First-principles data

r2SCAN run on CuO5Y3 (P31m, no. 157) finished: total magnetic moment per atom = 0.00 μ_B/atom
r2SCAN+U run on HfNi2O5 (P2_1/c, no. 14) (remark: the magnetic order is undecided) finished: total magnetic moment per atom = 0.25 μ_B/atom
HSE06+D3 run on BF3O4Te2 (Pc, no. 7) finished: total magnetic moment per atom = 0.00 μ_B/atom
r2SCAN+rVV10 run on rhombohedral BS finished: total magnetic moment per atom = 0.00 μ_B/atom
r2SCAN run on Mg3W5Ag2 (P4/mmm) finished: total magnetic moment per atom = 0.00 μ_B/atom
PBEsol run on AgCo4Zn5 (C222_1, no. 20) finished: total magnetic moment per atom = 0.49 μ_B/atom
HSE06 run on CuLa2O6Ti (P2_1/m, no. 11) finished: total magnetic moment per atom = 0.00 μ_B/atom
r2SCAN run on Ba4Gd3O15Y5 (Pm, no. 6) finished: total magnetic moment per atom = 0.00 μ_B/atom
r2SCAN+U run on CoFeO5Sr3 (Cm, no. 8) finished: total magnetic moment per atom = 0.00 μ_B/atom
r2SCAN run on CaLaO2 (R-3m) finished: total magnetic moment per atom = 0.00 μ_B/atom
r2SCAN+rVV10 run on Nb2O5Si (C2/m, no. 12) finished: total magnetic moment per atom = 0.00 μ_B/atom
r2SCAN run on Co2Pd13Ti5 (C2/m, no. 12) finished: total magnetic moment per atom = 0.06 μ_B/atom